LiAlS2 (lithium aluminum disulfide) in P-3m1 by DFT (PBEsol) => θD from elastic constants 537.1 K
Ca1 Nb1 P2 in R-3m by PET-OMAD-S (machine-learned potential) (remark: without LO-TO splitting) => maximum zone-center phonon frequency (no LO-TO splitting) 349 1/cm
Al1 Ga1 P1 Sb1 in P2221 by DFT (PBEsol) => E_f -0.23 eV atom⁻¹
O6 Pb1 Ru1 Sc2 in R3 by HISS => computed electronic band gap 2.26 eV
MgScGaS4 in Imma, on the lattice of MgScInS4 by DFT (r2SCAN) => computed minimum direct band gap 0.777 eV
As2 La1 Zn2 in P-3m1 by SevenNet-l3i5 (machine-learned potential) => c44 23.66 GPa, Poisson's ratio νH in the Hill approximation 0.334, vL (polycrystal) 3.990 km s⁻¹, vt (polycrystal) 1.992 km s⁻¹, θD from elastic constants 235.6 K
Ta3Cr in P4/mmm by optPBE-vdW => V/N 16.7 Å3/atom
ordered In0.5Al0.5N in R3m, -0.8% biaxial strain in the (10-10) plane by DFT (PBEsol) => lowest zone-centre optic mode frequency (negative when imaginary) 135.8 1/cm, average κL at 300 K 83.16 W/(m·K), lattice thermal conductivity κ⊥ (normal to c) at 300 K 92.54 W/(m·K), lattice thermal conductivity in the c direction at 300 K 64.40 W/(m·K), κl,avg (300 K, no isotope scattering) 84.10 W/(m·K)
La3 O1 Sn1 in Pm-3m by hybrid DFT (HSE06) => lowest zone-centre optic mode frequency (negative when imaginary) 92.98 1/cm
B1 Ba1 O3 in P1 by DFT (PBEsol) => lowest zone-centre optic mode frequency (negative when imaginary) 52.50 1/cm, direction-averaged optical dielectric constant 2.987, long-wavelength refractive index n∞ averaged over polarisation directions 1.728
Ta3 W2 in I4/mmm, on the lattice of Ta3Nb2 by DFT (PBEsol) => computed electronic band gap 0.00 eV
As1 P1 Rh3 in I212121 by optPBE-vdW (remark: doubtful: the cell and its end members may not have kept one structure) => ΔH_mix relative to Rh3P2 (P-4m2) and Rh3As2 (P-4m2) 1.314 meV atom⁻¹
α-ZrSi in Pnma by hybrid DFT (HSE06) => E_f -1.04 eV atom⁻¹ [measured: formation enthalpy -37 kcal/mol (FeB type, 298 K)]
Hf1 Mo2 Nb1 in P4/mmm by DFT (PBEsol) => K0 196 GPa
Ge3 Pb1 Si1 Sn7 in P3m1, at 1.5 GPa by r2SCAN+SOC => density of states N(E) averaged over approximately EF ± 0.4 eV 0.065 states/eV per atom
N1 Ti1 Zr2 in Immm by LAK => density of states N(E) averaged over approximately EF ± 0.2 eV 0.550 states/eV per atom, Fermi velocity averaged over the Fermi surface 3.400 10⁵ m/s
Cd1 Hg2 Te4 Zn1 in P-4m2, +2% biaxial strain in the (110) plane, other dimensions held by hybrid DFT (HSE06) => lowest zone-centre optic mode frequency (negative when imaginary) 25.40 1/cm
Ag2CdPbSe2Te2 in Fmm2 by PET-OMAD-S (machine-learned potential) => isotropic shear modulus μ (Hill approximation) 9.70 GPa, E_Hill 27.05 GPa, Poisson's ratio νH in the Hill approximation 0.395, vL (polycrystal) 2.954 km s⁻¹, vt (polycrystal) 1.231 km s⁻¹, θD from elastic constants 132.3 K
F6 Fe2 Sr1 in P-31m by PET-OMat-S (machine-learned potential) (remark: doubtful: it relaxed to a cell whose proportions differ from the given one's by over 8%) => isotropic shear modulus μ (Hill approximation) 20.46 GPa, E_Hill 55.32 GPa, c11 89.85 GPa, c12 55.94 GPa, c13 51.00 GPa, c33 70.53 GPa
Ag2 Mo1 Ta4 W1 in Amm2 by vdW-DF3-opt1 => density of states N(E) averaged over approximately EF ± 0.2 eV 0.778 states/eV per atom
B6 Mo2 W1 in R-3m by AM05 => E_f -0.31 eV atom⁻¹
WCu4Al in Cmmm by hybrid DFT (HSE06) => computed electronic band gap 0.00 eV
Rb2PdF2Br2 in Pmm2 by PET-MAD-S 1.6 (machine-learned potential) => V/N 27.2 Å3/atom
Cu1 Nb1 in P2/m by DFT (PBEsol) => density of states N(E) averaged over approximately EF ± 0.4 eV 0.822 states/eV per atom, Γ-point frequency of the computational cell's topmost phonon branch 281.2 1/cm